beta-MoGe2 by MS2 -> electronic DOS in a window of about ±0.2 eV centered on the Fermi energy 0.166 states/eV per atom, mean magnitude of the group velocity on the Fermi surface 4.019 10⁵ m/s
A15-type V3Ge, strained +3.38% in shear between [001] and [110] by WC -> electronic DOS in a window of about ±0.2 eV centered on the Fermi energy 1.510 states/eV per atom
Ti2Fe2Ir2SnAl (P-4m2), -2% uniaxial strain along [110] by SCAN+rVV10 -> electronic DOS in a window of about ±0.2 eV centered on the Fermi energy 0.237 states/eV per atom, spin polarisation of the electronic states near the Fermi level 93.97 %, max. atomic spin moment ms 0.895 μB
tetragonal EuNiGa6 intermetallic (P4/mmm, tetragonal) by HSE06 -> electronic DOS in a window of about ±0.2 eV centered on the Fermi energy 0.242 states/eV per atom, Voigt–Reuss–Hill shear modulus 40.80 GPa, isotropic Young's modulus in the Voigt–Reuss–Hill (VRH) scheme 103.5 GPa, single-crystal elastic constant C11 139.1 GPa, single-crystal elastic constant C12 27.29 GPa, single-crystal elastic constant C13 47.35 GPa
monoclinic TaNb2SiGe5 (C2, monoclinic), +1.2% biaxial strain parallel to (001) by HSE03+SOC -> electronic DOS in a window of about ±0.2 eV centered on the Fermi energy 0.329 states/eV per atom
orthorhombic Au2Cu intermetallic (Cmcm, orthorhombic) by mBEEF -> electronic DOS in a window of about ±0.2 eV centered on the Fermi energy 0.267 states/eV per atom
hexagonal HfPo (P63/mmc, hexagonal) by WC -> electronic DOS in a window of about ±0.2 eV centered on the Fermi energy 0.558 states/eV per atom, mean magnitude of the group velocity on the Fermi surface 2.404 10⁵ m/s, Voigt–Reuss–Hill shear modulus 52.17 GPa, isotropic Young's modulus in the Voigt–Reuss–Hill (VRH) scheme 130.9 GPa, single-crystal elastic constant C11 140.3 GPa, single-crystal elastic constant C12 46.72 GPa
tetragonal CaVIrGe2 (calcium vanadium iridium germanide) (I-4m2, tetragonal) by r²SCAN -> electronic DOS in a window of about ±0.2 eV centered on the Fermi energy 0.607 states/eV per atom, spin polarisation of the electronic states near the Fermi level 40.67 %, max. atomic spin moment ms 1.531 μB
Nb5Ag (Cmmm), -0.8% uniaxial strain along [001] by r²SCAN -> electronic DOS in a window of about ±0.2 eV centered on the Fermi energy 0.915 states/eV per atom, strain energy 0.618 meV/atom, uniaxial stress (tension positive) -1.374 GPa
tetragonal Zr4MoN4 (zirconium molybdenum nitride) (I4/m, tetragonal) by SOGGA -> electronic DOS in a window of about ±0.2 eV centered on the Fermi energy 0.234 states/eV per atom
tetragonal YIrSi3 (yttrium iridium silicide) (I4mm, tetragonal) by HSE06 -> electronic DOS in a window of about ±0.2 eV centered on the Fermi energy 0.196 states/eV per atom
tetragonal MgCu2WN4 (magnesium copper tungsten nitride) (I-42m, tetragonal), -1.5% strain applied along the [100] axis by r²SCAN -> electronic DOS in a window of about ±0.2 eV centered on the Fermi energy 0.630 states/eV per atom, strain energy 0.654 meV/atom, uniaxial stress (tension positive) -1.182 GPa
rhombohedral CrNbO3 (chromium niobium oxide) (R-3c, rhombohedral) by v2-sregTM -> electronic DOS in a window of about ±0.2 eV centered on the Fermi energy 0.569 states/eV per atom, spin polarisation of the electronic states near the Fermi level 69.64 %, max. atomic spin moment ms 3.869 μB
tetragonal PdZn8 intermetallic (I4/mmm, tetragonal) by r²SCAN -> electronic DOS in a window of about ±0.2 eV centered on the Fermi energy 0.225 states/eV per atom
hexagonal BaInP (barium indium phosphide) (P63/mmc, hexagonal), cell parameters taken from BaAgP by PBEsol -> electronic DOS in a window of about ±0.2 eV centered on the Fermi energy 0.336 states/eV per atom
cubic Mo6IrRh intermetallic (Pm-3, cubic) by HISS+SOC -> electronic DOS in a window of about ±0.2 eV centered on the Fermi energy 0.674 states/eV per atom